At the PBE0@PBE level, a two-dimensional (2D) nanosheet of Pt₃S₂Te₂Se₂ (in-plane εxx = εyy = -1%) shows an E_vac − E_CBM of 3.99 eV.
According to rSCAN, a sheet of BiSb3SeTe5 (remark: doubtful) has an E_vac − E_CBM of 4.33 eV.
At the rSCAN level, a sheet of PbI2 shows an E_vac − E_CBM of 3.86 eV.
At the DFT-HSE06 level, a sheet of VOCl (remark: doubtful: this k-mesh is coarse for a metal) shows an E_vac − E_CBM of 4.75 eV.
At the DFT-r2SCAN level, a two-dimensional (2D) nanosheet of CrOCl (uniaxial strain εyy = +0.5%, y in-plane and ⊥ shortest lattice vector) shows an E_vac − E_CBM of 5.00 eV.
At the DFT-r2SCAN level, a two-dimensional (2D) nanosheet of ScGeBiTe₄ (in-plane εxx = εyy = +0.5%) (remark: doubtful) shows an E_vac − E_CBM of 5.02 eV.
At the HISS level, a two-dimensional (2D) nanosheet of ordered Hf₀.₇₅Ti₀.₂₅S₂ (in-plane εxx = εyy = -1.5%) shows an E_vac − E_CBM of 5.30 eV.
At the HLE17 level, a two-dimensional (2D) nanosheet of ordered GeSe₀.₅Te₀.₅ (in-plane εxx = εyy = -1.5%) (remark: doubtful) shows an E_vac − E_CBM of 4.31 eV.
At the rSCAN level, a two-dimensional (2D) nanosheet of Sn₂PtS₆ shows an E_vac − E_CBM of 4.96 eV.
According to DFT-PBEsol, a sheet of In3GaTe4 (-1.5% uniaxial strain along a shortest lattice vector) (remark: doubtful) has an E_vac − E_CBM of 3.97 eV.
At the WC level, a two-dimensional (2D) nanosheet of Cs₂O shows an E_vac − E_CBM of 1.01 eV.
According to DFT (LDA), a two-dimensional (2D) nanosheet of ordered W₀.₅Mo₀.₅O₃ (in-plane εxx = εyy = +2%) (remark: doubtful) has an E_vac − E_CBM of 7.58 eV.
At the DFT-r2SCAN level, a two-dimensional (2D) nanosheet of SnS₂ (in-plane εxx = εyy = -2.4%) shows an E_vac − E_CBM of 5.00 eV.
According to WC, a two-dimensional (2D) nanosheet of Sb₂Se₃ has an E_vac − E_CBM of 4.44 eV.
According to DFT (LDA), a two-dimensional (2D) nanosheet of AgSb₂BiSe₆ (remark: doubtful) has an E_vac − E_CBM of 5.05 eV.
At the TPSS level, a two-dimensional (2D) nanosheet of Sb₂S₃ (uniaxially strained by +1.6% along a shortest lattice vector, transverse dimensions unchanged) shows an E_vac − E_CBM of 4.20 eV.
According to HSE06@PBE, a two-dimensional (2D) nanosheet of BiSbS₃ has an E_vac − E_CBM of 4.91 eV.
According to WC, a two-dimensional (2D) nanosheet of In₂Si₂P₃Br₃ (remark: doubtful) has an E_vac − E_CBM of 4.20 eV.
According to DFT-PBEsol, a two-dimensional (2D) nanosheet of GeBiSbTe₄ (in-plane εxx = εyy = +3.6%) (remark: doubtful) has an E_vac − E_CBM of 5.35 eV.
According to DFT (LDA), a two-dimensional (2D) nanosheet of W₂MoS₆ has an E_vac − E_CBM of 4.41 eV.
According to DFT-PBEsol, a sheet of ZnCl2 has an E_vac − E_CBM of 3.11 eV.
At the MS2 level, a two-dimensional (2D) nanosheet of MgI₂ shows an E_vac − E_CBM of 2.50 eV.
At the DFT-PBEsol level, a sheet of GdI3 shows an E_vac − E_CBM of 4.91 eV.
At the PBEsol+U level, a two-dimensional (2D) nanosheet of PuI₃ shows an E_vac − E_CBM of 4.15 eV.
According to HSE06@PBE, a two-dimensional (2D) nanosheet of SnZnSe₂ (in-plane εxx = εyy = +2.4%) (remark: doubtful) has an E_vac − E_CBM of 4.25 eV.
At the DFT-HSE06 level, a two-dimensional (2D) nanosheet of Sn₂HfS₆ shows an E_vac − E_CBM of 5.38 eV.
According to DFT-PBEsol, a two-dimensional (2D) nanosheet of InGa₂TeSe₂ (ΔL/L0 = +3% along the in-plane direction orthogonal to a shortest lattice vector, other dimensions clamped) (remark: doubtful) has an E_vac − E_CBM of 4.18 eV.
At the vdW-DF3-opt2 level, a two-dimensional (2D) nanosheet of ordered Sn₀.₅Ge₀.₅Sb₂Se₄ (remark: doubtful) shows an E_vac − E_CBM of 5.68 eV.
According to WC, a two-dimensional (2D) nanosheet of ordered In₀.₅Ga₀.₅S₀.₅Se₀.₅ (in-plane εxx = εyy = +1.5%) has an E_vac − E_CBM of 3.73 eV.
According to DFT-r2SCAN, a two-dimensional (2D) nanosheet of Hf₃TeSeS₄ has an E_vac − E_CBM of 4.91 eV.
At the PBEsol+U level, a sheet of NpI3 shows an E_vac − E_CBM of 3.90 eV.
At the HSE12 level, a two-dimensional (2D) nanosheet of NbSe₂Cl₂ (uniaxial strain εyy = -2%, y in-plane and ⊥ shortest lattice vector) shows an E_vac − E_CBM of 3.61 eV.